{"compound": "Y-doped InGaZnO4 (R3m, 11.1% of In sites substituted, 1.4×10²¹ cm⁻³)", "system": "separate Ga and Zn layers, neutral dopants (periodic supercell), pristine r2SCAN lattice, site symmetry C_s", "method": "r2SCAN", "remark": "not checked against measurements; the cell's shape limits the site symmetry", "average bond length around Y [Å]": 2.269, "distance from Y to its closest neighboring atom [Å]": 2.249, "longest first-neighbour distance around the yttrium atom [Å]": 2.290, "Y off-center displacement [Å]": 0.15, "average nearest-neighbor distance of the replaced atom in the undoped crystal [Å]": 2.188}
{"compound": "InGaZnO4 (R3m) doped with yttrium to 7.7×10²⁰ atoms/cm³ (6.25% of the indium sites)", "system": "crystal with Ga layers distinct from Zn layers, charge-neutral ordered dopants, undoped r2SCAN cell, 3m dopant site", "method": "r2SCAN", "remark": "not checked against measurements", "average bond length around Y [Å]": 2.270, "distance from Y to its closest neighboring atom [Å]": 2.252, "longest first-neighbour distance around the yttrium atom [Å]": 2.288, "Y off-center displacement [Å]": 0.16, "average nearest-neighbor distance of the replaced atom in the undoped crystal [Å]": 2.188}